DFT results

a-InGaO (In:Ga = 3:1), In atom (with a share of the trapped electrons; neighbours O at 2.08, 2.22, 2.26 and 2.29 Å; nearest metal In at 2.88 Å; 1.91 Å from the defect) at an O vacancy (charge 0; the missing O was bonded to 3 In and 1 Ga; nearest metals In at 1.9 Å, In at 2.2 Å, In at 2.5 Å, Ga at 3.1 Å and Ga at 3.5 Å) by DFT-r2SCAN (remark: a learned potential made the glass; it may ionize in a larger cell; includes a lasting rearrangement of the glass) -> number of s electrons gained within the atom's sphere on introducing the defect 0.09